Cs2LiScAs2 (Ibam) by r2SCAN+rVV10 shifted to the HSE06 gap → zero-frequency electronic refractive index 2.51, electronic contribution to the dielectric constant 6.32, 589 nm refractive index 2.95, long-wavelength refractive-index anisotropy 0.184, birefringence Δn at 589 nm 0.521, lowest photon energy with direct absorption coefficient α_dir ≥ 1 μm⁻¹ 2.24 eV
La2ZrSe5 (Pnma) by r2SCAN+rVV10 shifted to the HSE06 gap → zero-frequency electronic refractive index 3.05, electronic contribution to the dielectric constant 9.33, 589 nm refractive index 3.63, long-wavelength refractive-index anisotropy 0.138, birefringence Δn at 589 nm 0.404, lowest photon energy with direct absorption coefficient α_dir ≥ 1 μm⁻¹ 1.85 eV
PbAsO2F (Cmcm) by r2SCAN shifted to the HSE06 gap → zero-frequency electronic refractive index 2.13, electronic contribution to the dielectric constant 4.52, 589 nm refractive index 2.20, long-wavelength refractive-index anisotropy 0.047, birefringence Δn at 589 nm 0.083, Vd 21
Na2CmF6 (P-3) by r2SCAN shifted to the HSE06 gap → zero-frequency electronic refractive index 1.75, electronic contribution to the dielectric constant 3.07, 589 nm refractive index 2.05, long-wavelength refractive-index anisotropy 0.006, birefringence Δn at 589 nm 0.055, lowest photon energy with direct absorption coefficient α_dir ≥ 1 μm⁻¹ 2.25 eV